DFT results

HSE06 on r²SCAN geometries gives an O atom (bonded to 1 In, 1 Ga and 2 Zn at 1.86 to 2.17 Å) (the higher in coupling of 2 such) in amorphous InGaZnO<sub>4</sub> cooled from the melt at 3 K/ps (quenched structure 1, no defects) (remark: such values missed their lab check; a learned potential made the glass) a ¹⁷O NMR quadrupolar coupling parameter C_Q of 2.95 MHz.